Calculated properties

Q: What does rSCAN give for magnesium cadmium gallium oxide (MgCdGa₄O₈) [No. 216] ((001) biaxial strain, ε = +1%)?
A: The calculated band gap is 2.6 eV.

Task: estimate the WC result for tin strontium zirconium oxide (SnSrZr₂O₆) [No. 65].
Answer: calculated band gap 2.3 eV

Q: What does PBE give for silver(I) nitrate [No. 167]?
A: The calculated band gap is 1.7 eV.

Task: estimate the mBJ result for lead indium zirconium oxide (PbIn₂ZrO₆) [No. 155].
Answer: calculated band gap 2.7 eV

In the lab, unstrained SrTiO3 (Pm-3m) shows a band gap of 3.2 eV (298 K).
Q: What does GW (G0W0@PBE) give for cubic strontium titanium oxide (+1.6% [111] uniaxial strain, lateral dimensions fixed)?
A: The calculated band gap is 3.2 eV.

Q: What does LDA give for Sn₂ZrGeSi₂N₈ [No. 6] (uniaxial strain ε = -4.5% along [001])?
A: The calculated band gap is 1.6 eV.

Measurements on HfSe2 (P-3m1) find a band gap of 1.13 eV (CdI2 type, indirect, optical absorption).
Q: What does HSE06@PBE give for 1T-hafnium(IV) selenide [No. 164]?
A: The calculated band gap is 1.0 eV.

Q: What does PBEsol give for Zn₃Cd₅SSe₇ [No. 160] ((0001) biaxial strain, ε = -1.2%)?
A: The calculated band gap is 0.5 eV.